DFT results

CrRu2 (space group Pnma), (010) surface, 8.0 Å film by N12 -> density of states within about 0.2 eV of the Fermi level 1.136 states/eV per atom
tetragonal Pd7Nb (space group I4/mmm, no. 139), (100)-oriented surface, 7.8 Å thick by HSE06 -> density of states within about 0.2 eV of the Fermi level 0.406 states/eV per atom
tetragonal Ir2Ti2Ca (space group I4/mmm, no. 139), (100)-oriented surface, 4.2 Å thick by HSEsol+SOC -> density of states within about 0.2 eV of the Fermi level 0.480 states/eV per atom
rhombohedral Nb2Ta2Hf (space group R-3m, no. 166), (0001)-oriented surface, 9.5 Å thick by r²SCAN+SOC -> density of states within about 0.2 eV of the Fermi level 1.349 states/eV per atom
In2Te (space group Cmcm) by PBEsol -> density of states within about 0.2 eV of the Fermi level 0.412 states/eV per atom
Mg3La4Y (space group P4/mmm), (110) surface, 8.2 Å film by HSEsol -> density of states within about 0.2 eV of the Fermi level 0.992 states/eV per atom
orthorhombic Ni2LaGeN (space group Cmcm, no. 63) by vdW-DF-C09 -> density of states within about 0.2 eV of the Fermi level 0.584 states/eV per atom
orthorhombic VBaS3 by PBEsol -> density of states within about 0.2 eV of the Fermi level 0.585 states/eV per atom, spin polarisation near the Fermi level 77.31 %, largest spin moment on one atom 0.481 μB
tetragonal Pt2CoFe (space group I4/mmm, no. 139), (100)-oriented surface, 5.7 Å thick by BEEF-vdW -> density of states within about 0.2 eV of the Fermi level 1.115 states/eV per atom, spin polarisation near the Fermi level -66.32 %, largest spin moment on one atom 3.184 μB
tetragonal Cu5Au4Pt (space group P4/mmm, no. 123), (101)-oriented surface, 11.0 Å thick by SCAN+rVV10 (remark: doubtful) -> density of states within about 0.2 eV of the Fermi level 0.393 states/eV per atom
SmCuSi (space group P63/mmc) by HSEsol -> density of states within about 0.2 eV of the Fermi level 0.491 states/eV per atom, spin polarisation near the Fermi level 71.84 %, largest spin moment on one atom 5.148 μB
hexagonal InAu2Y (space group P6_3/mmc, no. 194), (11-20)-oriented surface, 9.4 Å thick by r²SCAN -> density of states within about 0.2 eV of the Fermi level 0.591 states/eV per atom